K2AuBr4 (space group P4/mmm, no. 123), neutral v_Br center, relative to the pure elements, supercell of 28 atoms
functional: DFT-PBEsol
defect formation energy: 1.2 eV

Pb3Sn2S5 (space group Immm), neutral H interstitial, 30-atom cell, from the pure elements
functional: DFT-PBEsol
defect formation energy: 1.2 eV

KAsS3 (space group P2_1, no. 4), neutral S_As center, relative to the pure elements, supercell of 30 atoms
functional: DFT (LDA)
remark: doubtful: it includes the strain energy of another functional's geometry
defect formation energy: 1.0 eV

ordered Ga0.5Al0.5P (space group C2, no. 5), neutral v_Al center (site 1 of 4), relative to the pure elements, supercell of 32 atoms
functional: r²SCAN+D3(BJ)
defect formation energy: 5.3 eV

Zr2Rh2In (space group P4/mbm, no. 127), neutral In_Rh center, relative to the pure elements, supercell of 30 atoms
functional: PET-OMAD-S (machine-learned potential)
defect formation energy: 1.3 eV

AgCu5P (space group P4/mmm, no. 123), neutral v_Ag center, relative to the pure elements, supercell of 28 atoms
functional: DFT (r2SCAN)
defect formation energy: 1.3 eV

Rb2CdCl2Br2 (space group I4/mmm), neutral Rb vacancy, 35-atom cell, from the pure elements
functional: MACE-MPA-0 (machine-learned potential)
defect formation energy: 3.8 eV

ordered Cd0.2Hg0.6Zn0.2Te (space group Cm, no. 8), neutral v_Hg center (site 1 of 3), relative to the pure elements, supercell of 30 atoms
functional: mBEEF
remark: doubtful: it includes the strain energy of another functional's geometry
defect formation energy: 1.8 eV

Nb2MoAlC2 (space group P3m1, no. 156), neutral v_Al center (next to 6 Al and 6 Nb), relative to the pure elements, supercell of 48 atoms
functional: r²SCAN+SOC
remark: doubtful: it includes the strain energy of another functional's geometry
defect formation energy: 2.7 eV

Zr2Ti3NbN6 (space group P3m1, no. 156), neutral Nb_Ti center (site 3 of 3), relative to the pure elements, supercell of 48 atoms
functional: MS0
remark: doubtful: it includes the strain energy of another functional's geometry
defect formation energy: 1.4 eV

Nb5B2As (space group Fmmm, no. 69), neutral H_i center, relative to the pure elements, supercell of 32 atoms
functional: PET-OMat-S (machine-learned potential)
defect formation energy: -0.5 eV

CaSiF6 (space group R-3, no. 148), neutral v_Si center, relative to the pure elements, supercell of 32 atoms
functional: r²SCAN+D3(BJ)-ATM
defect formation energy: 20.7 eV

Hg6ZnSe3Te4 (space group Cm, no. 8), neutral Se_i center, relative to the pure elements, supercell of 42 atoms
functional: BEEF-vdW
remark: doubtful: it includes the strain energy of another functional's geometry
defect formation energy: 1.3 eV

LaHf2Pd9 (space group P4/mmm, no. 123), neutral Hf_Pd center (site 3 of 4), relative to the pure elements, supercell of 24 atoms
functional: DFT (r2SCAN)
defect formation energy: 2.5 eV

Zr2AgIn (space group I4/mmm), neutral Zr-on-In antisite, 32-atom cell, from the pure elements
functional: MS0
remark: doubtful: it includes the strain energy of another functional's geometry
defect formation energy: 1.5 eV

Zr2S3 (space group P-31c, no. 163), neutral Zr_i center, 40-atom simulation cell, Zr-rich chemical potentials
functional: DFT (LDA)
remark: doubtful: it includes the strain energy of another functional's geometry
defect formation energy: -1.5 eV

Y4BiTe3 (space group I4/mmm, no. 139), neutral v_Y center (next to 1 Bi and 5 Te), relative to the pure elements, supercell of 40 atoms
functional: r²SCAN+SOC
defect formation energy: 0.4 eV

WMo15 (space group Cmmm), neutral H interstitial, 32-atom cell, W-rich
functional: r²SCAN+SOC
remark: doubtful: it includes the strain energy of another functional's geometry
defect formation energy: 0.6 eV

Zr6MnIn2 (space group P-62m), neutral Zr interstitial, 27-atom cell, from the pure elements
functional: MS-PBEl
remark: doubtful: it includes the strain energy of another functional's geometry
defect formation energy: 3.1 eV

TiMnPd14 (space group P4/mmm), neutral Pd vacancy (site 2 of 5), 32-atom cell, from the pure elements
functional: MACE-MPA-0 (machine-learned potential)
defect formation energy: 1.1 eV

In2Ga3AlN6 (space group R3, no. 146), neutral Ga_In center (site 1 of 2), relative to the pure elements, supercell of 24 atoms
functional: SevenNet-0 (machine-learned potential)
defect formation energy: -1.3 eV

Cd2HgSe3 (space group R3, no. 146), neutral Cd_Hg center (site 2 of 2), relative to the pure elements, supercell of 24 atoms
functional: DFT (LDA)
remark: doubtful: it includes the strain energy of another functional's geometry
defect formation energy: -0.7 eV

Zn7Se6Te (space group Imm2, no. 44), neutral v_Zn center (site 4 of 4), relative to the pure elements, supercell of 28 atoms
functional: rev-vdW-DF2
remark: doubtful: it includes the strain energy of another functional's geometry
defect formation energy: 3.0 eV

Ti3Ta4SiC4 (space group P3m1), neutral Si-on-C antisite (site 2 of 4), 48-atom cell, from the pure elements
functional: hybrid DFT (HSE06)
remark: doubtful: it includes the strain energy of another functional's geometry
defect formation energy: 4.1 eV

NiCuTe (space group F-43m, no. 216), neutral Ni_i center, relative to the pure elements, supercell of 24 atoms
functional: DFT-PBEsol
defect formation energy: 0.5 eV

ordered Ta0.5Nb0.5FeB (space group Amm2, no. 38), neutral v_Ta center, relative to the pure elements, supercell of 30 atoms
functional: MACE-MPA-0 (machine-learned potential)
defect formation energy: 3.8 eV

Na2AgPbCl6 (space group R3, no. 146), neutral v_Cl center (site 1 of 2), relative to the pure elements, supercell of 30 atoms
functional: DFT (LDA)
remark: doubtful: it includes the strain energy of another functional's geometry
defect formation energy: 1.2 eV

TaNb4Si3 (space group C2/c, no. 15), neutral Nb_Ta center, relative to the pure elements, supercell of 32 atoms
functional: r²SCAN+SOC
remark: doubtful: it includes the strain energy of another functional's geometry
defect formation energy: -0.1 eV

ordered Zr0.5Ti0.5VSi4 (space group P1, no. 1), neutral Va_V center (10-fold site), relative to the pure elements, supercell of 36 atoms
functional: DFT (r2SCAN)
defect formation energy: 1.5 eV

Hf5S8Se2, neutral Se vacancy in a sheet, 30-atom cell, from the pure elements
functional: DFT (r2SCAN)
defect formation energy: 3.9 eV

Au3In (space group Pm-3m, no. 221), neutral v_Au center, 32-atom simulation cell, Au-rich chemical potentials
functional: DFT-PBEsol
remark: doubtful
defect formation energy: 0.2 eV

VCo2Pt (space group P4/mmm, no. 123), neutral Va_V center, relative to the pure elements, supercell of 32 atoms
functional: r²SCAN+rVV10
remark: doubtful
defect formation energy: 2.3 eV